At the PET-OMat-S (machine-learned potential) level, Mg3Ni2Cu [Cmmm] shows a lowest optical phonon frequency at Γ (imaginary shown as negative) of 30.13 cm^-1.

At the PBEsol level, Co2ZrGe2 [I4/mmm, no. 139] ((110) biaxial strain, ε = -0.8%) shows a DOS within ~0.2 eV of E_F of 0.627 states/eV per atom, a strain energy per atom of 2.071 meV per atom and an average of the two in-plane principal stresses (tension taken as positive) of -2.929 GPa.

At the DD-RSH-CAM level, PbBrCl [P2_1/m, no. 11] shows a calculated energy gap of 4.64 eV.

According to PBEsol, La2Ti2O7 [C2/m, no. 12] has a Debye temperature Θ_D from the average sound velocity of 314.4 K.

According to r2SCAN, Hf3CO2 [Immm] (-1% biaxial strain in the (001) plane) has an a-axis lattice constant of 3.147 angstrom, a length of lattice vector b of 4.457 angstrom, a cell length c of 10.26 angstrom, a mass per unit volume of 13.37 g/cc, a mean distance to the closest neighbouring atom of 2.215 angstrom and a minimum first-shell distance around O of 2.253 angstrom.

According to optB88-vdW, Cs2LiRhF6 [P-3m1, no. 164] has a Voigt–Reuss–Hill shear modulus of 14.39 GPa, an aggregate Young's modulus Y (VRH) of 37.86 GPa, an elastic tensor component C11 of 57.45 GPa, an elastic tensor component C12 of 26.32 GPa and an elastic tensor component C13 of 15.76 GPa.

At the OFR2 level, NaSrAlH6 [F-43m, no. 216] (+4.5% shear deformation between [001] and [110]) shows a strain energy per atom of 2.381 meV per atom and a stress in shear of 1.244 GPa.

At the rVV10 level, Sn2AsPS6 [R3, no. 146] shows a volume of 25.4 A^3/atom.